Relaxed structures from a DFT study of the aqueous cleavage of the Si-Si bond of SiH3-SiH3 (a cluster model of silicon) by OH⁻; no further explicit waters

They can include metastable forms and fragments. Learned potentials proposed many of the starting structures.

The reactants' complex (7 H, 1 O and 2 Si atoms, charge -1, singlet), relaxed in B3LYP-D4 in a continuum of water:
10
pbc="F F F"
Si 1.04 -0.866 -0.23
Si -0.805 0.321 -1.062
O -0.194 1.037 3
H 1.68 -1.631 -1.334
H 0.617 -1.826 0.822
H 2.048 0.063 0.343
H -1.78 -0.615 -1.681
H -1.493 1.067 0.025
H -0.364 1.294 -2.096
H -0.747 1.158 2.215

The products' complex (7 H, 1 O and 2 Si atoms, charge -1, singlet), relaxed in B3LYP-D4 in a continuum of water:
10
pbc="F F F"
Si -0.974 1.651 0.568
Si 0.957 -1.64 -0.619
O -1.385 1.809 -0.963
H -0.9 0.225 1.051
H 0.374 2.225 0.918
H -1.921 2.313 1.536
H -0.427 -1.734 -1.141
H 0.986 -2.038 0.809
H 1.833 -2.557 -1.394
H 1.459 -0.253 -0.764

An intermediate (7 H, 1 O and 2 Si atoms, charge -1, singlet), relaxed in B3LYP-D4 in a continuum of water:
10
pbc="F F F"
Si -0.436 -0.437 -0.595
Si 0.659 0.946 1.267
O -1.285 -1.388 -1.867
H 0.284 -1.622 -0.021
H 0.326 0.414 -1.568
H -1.765 -0.004 -0.062
H 0.373 2.435 1.306
H 0.343 0.562 2.699
H 2.175 0.947 1.302
H -0.674 -1.852 -2.461

An intermediate (7 H, 1 O and 2 Si atoms, charge -1, singlet), relaxed in B3LYP-D4 in a continuum of water:
10
pbc="F F F"
Si 1.434 1.364 0.68
Si -1.432 -1.355 -0.674
O 1.525 -0.058 -0.153
H 0.649 2.391 -0.057
H 2.822 1.853 0.858
H 0.808 1.187 2.018
H -2.393 -0.647 -1.627
H -1.643 -2.768 -1.213
H -2.391 -1.463 0.51
H 0.622 -0.504 -0.341
